DFT results

## r-TiO2 (rutile phase), (100) film clamped to the lattice of RuO2, space group Pnn2, the ideal rutile cell's axes
DFT-LDA results
remark: not checked against measurements; the cell is polar, so this may be a frozen ferroelectric's response; undoped rutile TiO2 comes out much too soft
polarization estimated from nominal ionic charges: 31.2 μC/cm2